First-principles data

- diamond-cubic Ge in Fd-3m, Al on Ge's site next to N on Ge's site, net spin 0 μB at charge 0 and 1 μB at charge -1: HISS (remark: one charge is never the lowest (negative U); this method missed its lab check) transition level above valence band (0/-1) 0.64 eV, transition level below conduction band (0/-1) 0.42 eV
- reaction 2 Ni(acac)2(g) + 7 Al(CH3)3(g) → Ni2Al3(s) + 4 Al(acac)(CH3)2(g) + 13/4 C2H4(g) + 13/2 CH4(g), acac: acetylacetonate: rev-vdW-DF2 (remark: this method missed its lab check, putting depositions too far uphill) electronic reaction energy -13.14 eV, reaction free energy with each gas at 1 bar (200 °C) -14.45 eV, reaction free energy with each gas at 1 bar (300 °C) -14.75 eV, reaction free energy with each gas at 1 bar (400 °C) -15.03 eV